DFT results

DFT (PBEsol) run on Zr4CuLiSb6 (I-42m, no. 121) finished: volume = 21.8 Å³ per atom
MACE-MPA-0 (machine-learned potential) run on Ag3Au (P63/mmc, no. 194) finished: volume = 18.0 Å³ per atom